Computed values

When CdTl₂MgF₆ (space group #123) is calculated with r²SCAN, the formation energy is -2.66 eV per atom.
We ran PET-MAD-S 1.6+D3(BJ) (machine-learned potential) on Zn₃Be₂Te₅ (space group #160) and found that its formation energy is -0.50 eV per atom.
When Si₃C₂Ge (space group #8) is calculated with r²SCAN (remark: doubtful: it includes the strain energy of another functional's geometry), the formation energy is 0.16 eV per atom.
When HgGeZn₂Te₄ (space group #12) is calculated with GGA-PBEsol, the formation energy is -0.13 eV per atom.
When Al₂Ga₂Sc (space group #139) is calculated with HSE (remark: doubtful: it includes the strain energy of another functional's geometry), the formation energy is -0.26 eV per atom.
We ran r²SCAN on BeHg4S5 (space group R3m) and found that its formation energy is -0.30 eV per atom.
We ran HSE on Fe₂LaSrO₅ (space group #123) (remark: doubtful: it includes the strain energy of another functional's geometry) and found that its formation energy is -2.43 eV per atom.
We ran BEEF-vdW on BiCu₄Au₅ (space group #156) and found that its formation energy is 0.05 eV per atom.